{"compound": "dimolybdenum carbide", "space_group": "Pbcn, No. 60", "system": "migration of the platinum interstitial, cell edges ordered a < c < b", "method": "PBEsol on r2SCAN geometries", "remark": "not checked against measurements; a lower, disordered structure isn't counted", "migration barrier (along [001]) [eV]": 0.87, "migration barrier (in all three dimensions) [eV]": 1.85, "solution energy at the highest saddle (against bulk Pt) [eV]": 6.44}
{"compound": "Ru2Al3", "space_group": "I4/mmm, No. 139", "system": "iron diffusion by exchange with a vacancy, on the Ru sublattice, in a pair with one Ru vacancy", "method": "RPBE on r2SCAN geometries", "remark": "not checked against measurements; an upper bound; activation energies built on it missed their lab check", "migration barrier (within the (001) plane) [eV]": 2.96, "upper bound on the migration barrier (in all three dimensions) [eV]": 5.59, "top of the highest hop in which the guest moves (above the lowest guest-vacancy pair) [eV]": 2.30}
{"compound": "diffusion of the pair of substitutional S and a vacancy on Si sites along the coincidence interface of tetragonal MoSi2(110) with bcc Ta(110)", "system": "matched at 3:7 surface cells, rotated by 24.7°, Ta strained by 1.4% and -3.1%", "method": "RPBE", "remark": "the same calculation in r2SCAN missed its lab check; an idealized interface", "migration barrier (along [-111]) [eV]": 1.83, "migration barrier (in the plane, perpendicular to [-111]) [eV]": 1.83, "migration barrier in the easiest direction minus the bulk's [eV]": 0.78, "migration barrier in the easiest direction minus the bulk's, plus the segregation energy [eV]": -0.52}
{"compound": "TaC", "space_group": "Fm-3m", "system": "Ga migration by the interstitial mechanism", "method": "r²SCAN", "remark": "not checked against measurements", "migration barrier (in all three dimensions) [eV]": 2.51, "solution energy at the highest saddle (against bulk Ga) [eV]": 11.51, "energy of the true interstitial above the lowest form, where it takes a host atom's site [eV]": 0.24, "migration barrier as a true interstitial, never resting on a host atom's site [eV]": 2.27}
{"compound": "NbN", "space_group": "P-6m2", "system": "In migration by the interstitial mechanism", "method": "r²SCAN", "remark": "not checked against measurements", "migration barrier (in all three dimensions) [eV]": 2.89, "solution energy at the highest saddle (against bulk In) [eV]": 16.95}
{"compound": "Ti3SiC2", "space_group": "P63/mmc", "system": "Ag migration by the interstitial mechanism", "method": "RPBE on r2SCAN geometries", "remark": "not checked against measurements", "migration barrier (within the (001) plane) [eV]": 0.06, "solution energy at the highest saddle (against bulk Ag) [eV]": 2.27}
{"compound": "diffusion of the pair of substitutional S and a vacancy on Si sites in bulk fluorite CoSi2", "method": "RPBE", "remark": "not checked against measurements", "migration barrier [eV]": 1.73}
{"compound": "diffusion of the pair of substitutional S and a vacancy on Cu sites along the (101)[010] symmetric tilt grain boundary in θ-CuAl2", "method": "RPBE", "remark": "not checked against measurements; the defect's lowest form includes an antisite, and might come apart; a path might leave an antisite behind; a lower structure of the clean boundary exists; a lower path may exist", "migration barrier (along [010]) [eV]": 1.61, "migration barrier (along [-101]) [eV]": 1.61, "migration barrier in the easiest direction minus the bulk's [eV]": 0.55, "migration barrier in the easiest direction minus the bulk's, plus the segregation energy [eV]": -0.16}
{"compound": "ZrN", "space_group": "Fm-3m", "system": "Ga migration by the vacancy mechanism, on N's site, paired with a vacancy of N", "method": "RPBE on r2SCAN geometries", "remark": "not checked against measurements; activation energies built on it missed their lab check", "migration barrier (in all three dimensions) [eV]": 2.98, "top of the highest hop in which the guest moves (above the lowest guest-vacancy pair) [eV]": 2.98}
{"compound": "purple plague", "space_group": "Fm-3m, No. 225", "system": "nickel diffusion by exchange with a vacancy, on the Al sublattice, in a pair with one Al vacancy", "method": "r²SCAN", "remark": "not checked against measurements; an upper bound; activation energies built on it missed their lab check", "migration barrier (in all three dimensions) [eV]": 1.10, "top of the highest hop in which the guest moves (above the lowest guest-vacancy pair) [eV]": 1.03}
{"compound": "trimolybdenum silicide", "space_group": "Pm-3n, No. 223", "system": "copper diffusion by exchange with a vacancy, on the Mo sublattice, in a pair with one Mo vacancy", "method": "PBEsol on r2SCAN geometries", "remark": "not checked against measurements; an upper bound; activation energies built on it missed their lab check", "migration barrier (in all three dimensions) [eV]": 2.29, "top of the highest hop in which the guest moves (above the lowest guest-vacancy pair) [eV]": 0.97}
{"compound": "nickel disilicide", "space_group": "Fm-3m, No. 225", "system": "migration of the tantalum interstitial", "method": "RPBE on r2SCAN geometries", "remark": "not checked against measurements; a lower path may be missing", "migration barrier (in all three dimensions) [eV]": 4.68, "solution energy at the highest saddle (against bulk Ta) [eV]": 5.06}